We ran r2SCAN+rVV10 on SrMg2Pd (Cmcm) and found that its volume per atom is 25 Å3/atom.

We ran HSE06+D3 on ZnInIO6 (P321) and found that its volume per atom is 12 Å3/atom.